{"formula": "O vacancy near the o-HfO₂(100)/a-SiO₂ interface", "case": "a-SiO₂ side, 5.9 Å from interface 2, site with 2 Si nearest neighbors", "xc": "r²SCAN", "remark": "one site in one model; shallow levels aren't counted", "equilibrium defect charge state for EF at the orthorhombic HfO₂ VBM [e]": 2, "equilibrium defect charge state for EF at the orthorhombic HfO₂ CBM [e]": 0.00}